Calculated properties

| Formula | Space group | Theory | Remark | Formation energy from the elements [eV/atom] |
|---|---|---|---|---|
| GaSb2BN4 | Pmm2 | rev-vdW-DF2 | - | 0.4 |
| Au-Li compound Au4Li | R-3m, #166 | PET-MAD-S 1.6 (machine-learned potential) | - | -0.2 |
| Co-Au-In compound Co7AuIn4 | P2/m, #10 | r2SCAN+rVV10 | doubtful: it includes the strain energy of another functional's geometry | 0.2 |
| indium aluminum nitride In5AlN6 | Cm, #8 | DFT (LDA) | doubtful: it includes the strain energy of another functional's geometry | -0.4 |
| hafnium zirconium silicide HfZr3Si4 | Pm, #6 | LAK | doubtful: it includes the strain energy of another functional's geometry | -0.9 |
| RbKSb2O6 | P4/mmm | DFT-PBE | - | -1.3 |
| Zr4Si5P3 | Pm | DFT (LDA) | - | -0.8 |
| calcium zirconium tantalum oxide CaZrTa2O8 | C2, #5 | DFT-PBEsol | - | -3.2 |
| KNi3F7 | Imma | PBE+U | - | -2.4 |
| MgCdZnO3 | P3m1 | MACE-MPA-0 (machine-learned potential) | - | -1.8 |
| B4N3P | P3m1, #156 | DFT (LDA) | doubtful: it includes the strain energy of another functional's geometry | -0.9 |
| Fe-Co-Ni compound Fe4Co5Ni | Cmmm, #65 | DFT-PBEsol | - | 0.0 |